Computed values

When tetragonal Ta₄NbW₄ in No. 139 is calculated with DFT-r2SCAN, the DOS(EF) is 0.83 per eV per atom. When tetragonal SrMg₂AuSn in No. 107 is calculated with DFT-r2SCAN, the real dielectric function ε1(633 nm) is 0.90 and the ε2 at 633 nm is 24.